DFT results

dielectric-dependent range-separated hybrid r2SCAN gives substitutional V at the W site in freestanding monolayer 2H-WS2 under 2% biaxial tensile strain a preferred charge state when the Fermi level lies at the middle of the band gap of -1 e, a most positive thermodynamically stable charge of 0.00 e and a most negative stable charge state of -1 e.
DFT-HSE06 gives Mg on W's site in free-standing monolayer 2H-WSe2 (remark: a charge is only barely stable) a preferred charge state when the Fermi level lies at the middle of the band gap of -1 e, a most positive thermodynamically stable charge of 1 e and a most negative stable charge state of -2 e.
DFT-HSE06 predicts that an isolated Mo adatom on a freestanding 2H-phase MoS2 monolayer biaxially stretched by 2% has a preferred charge state when the Fermi level lies at the middle of the band gap of 1 e, a most positive thermodynamically stable charge of 1 e and a most negative stable charge state of 0.00 e.